DFT results

r²SCAN+rVV10 run on OH-terminated α-cristobalite SiO₂(101) with 4.9 OH nm⁻² as single silanols, reaction O-H* + SiH3Cl → O-SiH3* + HCl (first ligand exchange), cell area 1.63 nm² finished: zero-point correction to the barrier height measured from the adsorbed reactants = 0.03 eV, ΔE_ZPE of the TS, referenced to infinitely separated reactants = 0.06 eV, zero-point vibrational energy (ZPVE) correction to the adsorption energy prior to reaction = 0.03 eV, zero-point vibrational energy (ZPVE) correction to the energy of reaction, from separated reactants to separated products = -0.10 eV
r²SCAN+rVV10 run on dicobalt hexacarbonyl tert-butylacetylene adsorbed on hydroxylated rutile SnO2(110), with 4.7 terminal OH and 4.7 bridging OH per nm², molecular adsorption, coverage 0.78 nm⁻² finished: substrate deformation energy E_def,sub = 0.02 eV, E_def(adsorbate) = 0.01 eV, adsorbate-surface interaction energy E_int at the adsorbed geometry = -0.94 eV, nonlocal dispersion contribution to the adsorption energy = -0.69 eV
DFT (PBEsol) run on diffusion of the pair of substitutional P and a vacancy on Si sites along the coincidence interface of tetragonal MoSi2(110) with N-terminated TiN(111), coincidence-site match of 4:9 surface cells, θ = 0.1°, TiN strain 0.9%, 0.6% (remark: the same calculation in r2SCAN missed its lab check; an idealized interface) finished: E_segr vs the same defect in bulk MoSi₂ (<0 = bound) = -0.93 eV
HISS run on baddeleyite (ZrO₂), N interstitial defect, spin-polarized, total moment 1 μB at charge state 0 and 0 μB at charge state -1, not the lowest-energy structure but a metastable one at charge state 0 (remark: one charge is never the lowest (negative U); the host also self-traps holes; such values missed their lab check) finished: luminescence band width at 0 K for capture of a hole by the defect with charge -1 = 0.62 eV
r2SCAN meta-GGA run on underdense amorphous InGaZnO₄ of density 5.24 g/cm³, Zn atom (bonded to 4 O; 2.52 Å from the defect) at interstitial H (charge +1; as a hydroxyl; nearest metals Zn at 2.5 Å, In at 2.7 Å, Zn at 3.0 Å, Zn at 3.1 Å and Ga at 3.4 Å) (remark: not checked against measurements; a learned potential made the glass; includes a lasting rearrangement of the glass; without the cell's charged background, about 0.2 eV higher per unit of positive charge; with the core hole its sign may differ) finished: initial-state chemical shift of the Zn 1s binding energy from its mean in the defect-free film = 0.03 eV, defect-induced initial-state shift in the Zn 1s binding energy of the same atom = 0.16 eV
HSE06 hybrid DFT run on anatase TiO₂ in No. 141, Ti-site Co, total magnetic moment 2 μB for q = +1 and 1 μB for q = 0 (remark: the same atoms are lower as another defect; the host also self-traps holes; such energies were too low in their lab check) finished: vertical hole photoionization energy of the defect in charge state +1 = 1.99 eV
DD-r²SCAN run on baddeleyite-type HfO₂, vacancy–Ti complex (v_O–Ti_Hf), 4-fold Hf-coordinated O site, mean distance 2.20 Å, total magnetic moment 1 μB for q = -1 and 2 μB for q = -2 finished: mass-weighted atomic displacement between the relaxed -1 and -2 charge states = 1.65 amu^½ Å, maximum atomic displacement between charge states -1 and -2 = 0.15 Å
B3LYP-D4/C-PCM run on second transition state in the aqueous cleavage of the Ge-Ge bond of Ge(OH)F2-GeH3 (a cluster model of germanium) by HF, 3 further explicit waters, etchant at 1 mol/L, associative path; at this point: Ge-Ge breaks and H transfer finished: Ge–Ge(leaving group) distance = 2.742 Å, imaginary-mode frequency ν_i (magnitude) = 1032 cm⁻¹
DFT (PBEsol) run on diffusion of the interstitial N in bulk C11b WSi2 (remark: not checked against measurements) finished: migration energy (E_m) = 0.86 eV
RPBE//rev-vdW-DF2 run on the reaction Ir(CH2CHCH2)3* → Ir(CH2CHCH2)2(CH2CHCH)* + H* on Ir(211) precovered with 7.7 CO per nm², 1.82 nm² cell finished: ΔE_TS relative to the clean surface (gas-phase reference for both) = 5.17 eV
RPBE on rescaled rev-vdW-DF2 geometries run on diffusion of subsurface F toward the Al-terminated NiAl(100) surface, adsorbed fluorine at 10.6 atoms per nm² (7 per cell), only the most loosely bound atom below the surface, moving from its most favorable site between 2.15 and 4.3 Å deep to the most favorable one at most 2.15 Å deep (remark: not checked against measurements; run without spin, though it may be magnetic; not the effective barrier, as the route passes a lower minimum that would trap the atom) finished: energy of the saddle point relative to the starting site, without zero-point energy = 0.32 eV
HSE06 at r²SCAN's lattice run on ZnO, Li–Ag complex (Liᵢ–Ag_Zn), charge 0, Cs symmetry, local vibrational mode: the 3rd highest of 6, in a phonon gap (remark: its lab check passed, but had no case like this) finished: ω_harm = 369 cm⁻¹
harmonic transition-state theory on RPBE//rev-vdW-DF2 run on elementary step *Al(CH3)3 + *RuF5 → *Al(CH3)3F + *RuF4 on the Ru(0001) surface (remark: a bond is so stretched that an adsorbate may be little more than its pieces; a pose with a barely broken bond is lower; a lower path, on which other bonds change too, may exist; the barrier may be far too high, as the top wasn't joined to the reactant; no saddle, as the path falls straight to the products; further bonds break past the saddle) finished: log₁₀(k_−1/s⁻¹), reverse step, per site with θ = 1 for each reacting adsorbate, T = 300 °C = -9.0
r2SCAN meta-GGA run on V_O + 2 F near the m-HfO₂(001)/a-SiO₂ interface, defect depth 0.5 Å from interface 2, host m-HfO₂ (remark: one site in one model; shallow levels aren't counted; includes a wider rearrangement of the stack) finished: stable charge across the gap of monoclinic HfO2 = 0.00 e
RPBE run on the C40 NbSi2(0001) / 7 atomic planes of N-terminated rock-salt TiN(111) / C40 NbSi2(0001) junction, listed from the bottom up, matched at 3:7:3 surface cells, strained by up to 3.3%, each crystal's close-packed rows turned from the last one's by 17° then 17° (remark: the same calculation in r2SCAN missed its lab check; an idealized interface) finished: work of adhesion between the lower NbSi₂ and the TiN = 2.06 J/m²
r²SCAN molecular dynamics run on initially clean MgO(100) in which O is replaced by 2 F, 2.8 per square nanometre, recoil ejection of MgF4 from the surface, kick along the outward normal to the group MgF4 as a whole with ligands that it shared with its neighbours, which has 4 F-Mg bonds to the surface and whose Mg is outermost, 1.41 nm² cell at 0 K (remark: not checked against measurements; the fragment may still share charge with the slab where its flight was stopped; the threshold for a recoil of one of its atoms alone could be quite different) finished: critical recoil energy = 17.0 eV, threshold recoil energy as a multiple of the removal energy without relaxation = 1.03
HSE06-D3(BJ)//r²SCAN+rVV10 run on Si(100)-(2×1), with one H on each dimer atom, reaction Si-H* + BMe3 → Si-BMe2* + CH4 (ligand exchange on a hydrogen-ended surface), 1.18 nm² cell (remark: its k-points omit Γ, so the gap may be too wide) finished: lowest unoccupied orbital energy of the slab on the vacuum scale after the step, once any gaseous product has left = -3.13 eV
ωB97X-D3(BJ) run on transition state for the protolysis reaction IrCl₃ + HN(CH₃)₂ → Ir(N(CH₃)₂)Cl₂ + HCl in the gas phase, triplet channel finished: length of the forming H–Cl bond = 1.33 Å, MBO of the forming H–Cl bond = 0.84
r2SCAN meta-GGA run on HfC in Fm-3m, Cd migration by the vacancy mechanism, on C's site, paired with a vacancy of C (remark: this method missed its lab check) finished: E_a for diffusion at constant c_v = 3.73 eV
RPBE//rev-vdW-DF2 run on dissociation of Al(N(CH₃)₂)Cl* into Al(N(CH₃)₂)* and Cl* on Al/Ru-terminated RuAl(110) (remark: this method puts whole depositions too far uphill) finished: reaction energy with each species adsorbed separately = 0.10 eV
PBEsol ΔSCF on r²SCAN geometries run on GaAs, Pt interstitial defect, charge 0, atom: Ga with 4 As at 2.41 to 2.64 Å and 1 Pt at 2.46 Å, 2.5 Å from the defect (remark: such values missed their lab check, which had only other elements; one k-point can split like atoms by about 0.3 eV) finished: Ga 2p core-level shift relative to the perfect crystal = -0.13 eV
harmonic transition-state theory on optB88-vdW//rev-vdW-DF2 run on reaction MoF₅* + Si* → MoF₄* + SiF* on Si-terminated Mo₅Si₃(110) (remark: the same calculation in rev-vdW-DF2 missed its lab check on barriers; a much lower path may exist) finished: log10(k_f/s⁻¹) at 200 °C, per site at unit coverages = 1.0, log10(k_f/s⁻¹) at 300 °C, per site at unit coverages = 3.2, log10(k_f/s⁻¹) at 400 °C, per site at unit coverages = 4.8, log₁₀(k_−1/s⁻¹), reverse step, per site with θ = 1 for each reacting adsorbate, T = 300 °C = -3.8
r2SCAN meta-GGA run on 4H-SiC, Sc–Cl complex (Sc_Si–Cl_C), 4H polytype, charge -2, C1 symmetry, atom: the defect's Cl, with 3 Si and 1 Sc as neighbours finished: single-atom spring constant k_max along the stiffest direction with all other atoms clamped = 17.3 eV/Å², on-site force constant along the intermediate principal axis (all other atoms fixed) = 12.1 eV/Å², smallest eigenvalue of the on-site force-constant matrix with all other atoms held fixed = 7.09 eV/Å²
r²SCAN molecular dynamics run on initially bare TiN(100), then modified (N replaced by 2 O: 5.6 per nm²), recoil ejection of Ti from the surface, kick along the outward normal to the Ti atom, which has 1 Ti-N and 4 Ti-O bonds to the surface and is outermost, 0.71 nm² cell at 0 K, one trajectory after a recoil of 14.67 eV finished: restoring force on Ti at 79.63 fs = 0.88 eV/Å, restoring force on Ti at 99.28 fs = 0.48 eV/Å, restoring force on Ti at 121.73 fs = 0.36 eV/Å